Computed values

We ran HSE06 on trigonal CdTb$_{2}$O$_{2}$Cl$_{4}$ [P$\bar{3}$m1] (remark: 4f levels left out) and found that its calculated band gap is 5.51 eV.
We ran r²SCAN on orthorhombic InHCl$_{2}$ [Immm] and found that its volume is 22.1 Å³/atom.
We ran r2SCAN+D4 on orthorhombic SbOF [Ama2] and found that its density is 5.24 g/cm³.
We ran a learned potential, quasi-harmonic to first order, on a structure that the potential relaxed and DFT didn't on hexagonal Al$_{3}$Nb$_{2}$Zr$_{3}$B [P6$_{3}$/mcm] and found that its mean linear thermal expansion at 300 K by a learned potential is 6.8 10⁻⁶/K, its mean linear thermal expansion from 300 to 1000 K by a learned potential is 7.4 10⁻⁶/K, its mean Grüneisen parameter at 300 K by a learned potential is 1.30, its thermal pressure coefficient at 300 K by a learned potential is 2.73 MPa/K, its thermal expansion along a at 300 K by a learned potential is 6.1 10⁻⁶/K and its thermal expansion along b at 300 K by a learned potential is 6.1 10⁻⁶/K.